Simulation summary

[r2SCAN with the gap of HSE06, with independent particles] BeSnP2 (#122): highest principal refractive index at 1550 nm = 3.16
[AMSET without the carriers' screening of phonons (r2SCAN's bands fitted to HSE06's, with spin-orbit coupling)] CdZnSeS (#160): mobility of holes at 600 K by AMSET = 13 cm²/(V s), peak power factor with holes at 600 K by AMSET = 5.3 μW/(cm K²), Seebeck coefficient with 10¹⁹ holes per cm³ at 600 K by AMSET = 354 μV/K, peak figure of merit with holes at 600 K for an assumed lattice = 0.24, mobility of holes at 600 K by AMSET along the second-best axis = 19 cm²/(V s), rate at which polar phonons scatter holes in the pure crystal at 600 K = 177.7 per ps